{"formula": "Mg4CI4", "sg": "I4/mmm", "xc": "SevenNet-l3i5 (machine-learned potential)", "remark": "doubtful: it relaxed to a cell whose proportions differ from the given one's by over 8%", "C11 [GPa]": -411.1, "C12 [GPa]": 510.8, "C13 [GPa]": 35.61, "C33 [GPa]": 70.87, "C44 [GPa]": -70.64}
{"formula": "LiBiHf2O6", "sg": "R3", "xc": "MACE-MPA-0 (machine-learned potential)", "C11 [GPa]": 154.0, "C12 [GPa]": 75.77, "C13 [GPa]": 44.32, "C33 [GPa]": 151.3, "C44 [GPa]": 10.64}
{"formula": "cinnabar CdTe", "sg": "P3121", "case": "on the lattice of HgTe", "xc": "DFT-PBEsol", "remark": "doubtful", "C11 [GPa]": 53.38, "C12 [GPa]": 18.61, "C13 [GPa]": 30.56, "C33 [GPa]": 67.50, "Poisson's ratio from the Hill-averaged bulk and shear moduli": 0.292, "longitudinal sound velocity vl (polycrystalline) [km/s]": 2.988, "observed": "unstrained CdTe (F-43m): Poisson's ratio = 0.4; unstrained CdTe (zincblende, F-43m): longitudinal speed of sound = 3.4 km/s (300 K)"}
{"formula": "Y3GaN4", "sg": "R-3m", "case": "in the unit cell of Y3ScN4", "xc": "DFT (r2SCAN)", "C11 [GPa]": 261.6, "C12 [GPa]": 129.9, "C13 [GPa]": 56.87, "C33 [GPa]": 326.1, "C44 [GPa]": 49.09}
{"formula": "La2YLuO6", "sg": "P3m1", "xc": "MACE-MPA-0 (machine-learned potential)", "C11 [GPa]": 176.7, "C12 [GPa]": 141.2, "C13 [GPa]": 79.43, "C33 [GPa]": 144.6, "C44 [GPa]": 55.44}
{"formula": "Ag (metallic silver)", "sg": "I4/mmm", "xc": "GFN1-xTB (tight binding)", "remark": "doubtful: the cell is unstable against strain in DFT", "C11 [GPa]": 99.36, "C12 [GPa]": 116.0, "C13 [GPa]": 104.5, "C33 [GPa]": 141.9, "C44 [GPa]": 32.00}
{"formula": "RuIr", "sg": "Pm-3m", "xc": "SevenNet-l3i5 (machine-learned potential)", "remark": "doubtful: the cell is unstable against strain in DFT", "C11 [GPa]": 218.4, "C12 [GPa]": 297.6, "C44 [GPa]": 190.8}
{"formula": "PbZnS2", "sg": "P-4m2", "xc": "DFT-PBEsol", "remark": "doubtful: the cell is unstable against strain in DFT", "C11 [GPa]": 70.18, "C12 [GPa]": 30.63, "C13 [GPa]": 50.40, "C33 [GPa]": 88.07, "C44 [GPa]": -35.99}
{"formula": "CdS (cadmium monosulfide)", "sg": "P3221", "xc": "rev-vdW-DF2", "remark": "doubtful: the cell is unstable against strain in DFT", "C11 [GPa]": 15.71, "C12 [GPa]": -34.73, "C13 [GPa]": -16.05, "C33 [GPa]": 59.79, "C44 [GPa]": 21.84}
{"formula": "InCl (indium monochloride)", "sg": "I4/mmm", "xc": "rev-vdW-DF2", "remark": "doubtful: the cell is unstable against strain in DFT", "C11 [GPa]": 21.77, "C12 [GPa]": 15.67, "C13 [GPa]": 6.06, "C33 [GPa]": 12.96, "C44 [GPa]": -0.93}
{"formula": "face-centered cubic nickel", "xc": "DFT (LDA)", "C11 [GPa]": 335.5, "C12 [GPa]": 209.9, "C44 [GPa]": 155.6, "Poisson's ratio from the Hill-averaged bulk and shear moduli": 0.312, "longitudinal sound velocity vl (polycrystalline) [km/s]": 6.380, "aggregate shear-wave velocity VS [km/s]": 3.334, "observed": "C11 = 246.5 GPa (fcc), C12 = 150 GPa (fcc, single crystal, 300 K), C44 = 125 GPa (fcc), Poisson's ratio = 0.31 (fcc, 298 K), longitudinal speed of sound = 5810 m/s, or 5.81 km/s (fcc, 293 K), transverse speed of sound = 3 km/s (approximate)"}
{"formula": "In2Ga3YN6", "sg": "P3m1", "xc": "PET-OMAD-S (machine-learned potential)", "C11 [GPa]": 218.9, "C12 [GPa]": 107.1, "C13 [GPa]": 92.06, "C33 [GPa]": 265.7, "C44 [GPa]": -7.55}